Task: estimate the GFN1-xTB (tight binding) result for triclinic Al$_{5}$As$_{3}$InP$_{3}$ (space group #1).
Answer: Hill shear modulus 27.99 GPa, Hill-averaged Young's modulus 72.75 GPa, maximum zone-centre vibrational frequency of the computational cell 417.1 cm-1 and alloy formation enthalpy from the Cm parent compounds Al$_{2}$PAs and In$_{2}$PAs -122.8 meV per atom

Task: estimate the PET-MAD-S 1.6 (machine-learned potential) result for Hf4TiN5 (space group I4/mmm).
Answer: Hill shear modulus 131.5 GPa, Hill-averaged Young's modulus 331.4 GPa, c$_{11}$ 402.5 GPa, c$_{12}$ 206.4 GPa, c$_{13}$ 96.75 GPa and c$_{33}$ 469.1 GPa

Task: estimate the SevenNet-0 (machine-learned potential) result for rhombohedral GaMgO$_{4}$Sc (space group #160).
Answer: Hill shear modulus 60.53 GPa, Hill-averaged Young's modulus 159.9 GPa, c$_{11}$ 233.2 GPa, c$_{12}$ 118.5 GPa, c$_{13}$ 105.8 GPa and c$_{33}$ 217.1 GPa

Q: What does GFN1-xTB (tight binding) give for Ga3Al3AsP5 (space group Cm)?
A: The Hill shear modulus is 34.85 GPa, the Hill-averaged Young's modulus is 88.29 GPa, the maximum zone-centre vibrational frequency of the computational cell is 395.1 cm-1, the alloy formation enthalpy from the P1 parent compounds GaAlAs$_{2}$ and GaAlP$_{2}$ is -12.92 meV per atom, the polycrystalline Poisson's ratio ν (Hill average) is 0.267 and the Vickers hardness H$_{V}$ from an empirical formula is 5.263 GPa.

Q: What does PET-OMAD-S (machine-learned potential) give for monoclinic AsGa$_{4}$In$_{2}$P$_{5}$ (space group #6)?
A: The Hill shear modulus is 36.21 GPa and the Hill-averaged Young's modulus is 92.76 GPa.

Task: estimate the PBE+D3 result for rhombohedral ordered Sn$_{0.5}$Ge$_{0.25}$Si$_{0.25}$ (space group #160) (remark: doubtful).
Answer: Hill shear modulus 33.15 GPa, Hill-averaged Young's modulus 81.17 GPa, c$_{11}$ 98.43 GPa, c$_{12}$ 27.72 GPa, c$_{13}$ 21.09 GPa and c$_{33}$ 104.8 GPa

Q: What does PET-OMAD-S (machine-learned potential) give for orthorhombic ordered AgCl$_{0.6}$Br$_{0.4}$ (space group #71)?
A: The Hill shear modulus is 8.81 GPa, the Hill-averaged Young's modulus is 25.07 GPa, the maximum zone-centre vibrational frequency of the computational cell is 176.9 cm-1, the polycrystalline Poisson's ratio ν (Hill average) is 0.423, the longitudinal acoustic velocity (polycrystalline average) is 3.244 km s⁻¹ and the transverse acoustic velocity v$_{T}$ in polycrystalline form is 1.183 km s⁻¹.

Task: estimate the SevenNet-0+D3(BJ) (machine-learned potential) result for triclinic F$_{8}$I$_{3}$Sb (space group #2).
Answer: Hill shear modulus 3.11 GPa, Hill-averaged Young's modulus 8.31 GPa, maximum zone-centre vibrational frequency of the computational cell 608.7 cm-1 and polycrystalline Poisson's ratio ν (Hill average) 0.336

Q: What does SevenNet-0+D3(BJ) (machine-learned potential) give for monoclinic NbO$_{8}$ScTaY (space group #3)?
A: The Hill shear modulus is 46.24 GPa, the Hill-averaged Young's modulus is 123.2 GPa, the maximum zone-centre vibrational frequency of the computational cell is 790.9 cm-1, the alloy formation enthalpy from the P2 parent compounds YScTa$_{2}$O$_{8}$ and YScNb$_{2}$O$_{8}$ is 0.659 meV per atom, the polycrystalline Poisson's ratio ν (Hill average) is 0.332 and the longitudinal acoustic velocity (polycrystalline average) is 5.532 km s⁻¹.

Q: What does GGA-PBE give for rhombohedral AlO$_{3}$Y (space group #155)?
A: The Hill shear modulus is 73.81 GPa, the Hill-averaged Young's modulus is 193.6 GPa, the c$_{11}$ is 303.5 GPa, the c$_{12}$ is 144.8 GPa, the c$_{13}$ is 111.9 GPa and the c$_{33}$ is 225.1 GPa.

Q: What does PET-OMat-S (machine-learned potential) give for rhombohedral C$_{4}$GeSi$_{4}$Sn (space group #160)?
A: The Hill shear modulus is 83.73 GPa, the Hill-averaged Young's modulus is 209.8 GPa, the c$_{11}$ is 244.8 GPa, the c$_{12}$ is 60.68 GPa, the c$_{13}$ is 91.51 GPa and the c$_{33}$ is 314.9 GPa.

Q: What does MACE-MPA-0 (machine-learned potential) give for tetragonal MoO$_{12}$Te$_{2}$W (space group #123)?
A: The Hill shear modulus is 110.7 GPa, the Hill-averaged Young's modulus is 273.5 GPa, the c$_{11}$ is 478.4 GPa, the c$_{12}$ is 33.20 GPa, the c$_{13}$ is 16.90 GPa and the c$_{33}$ is 463.2 GPa.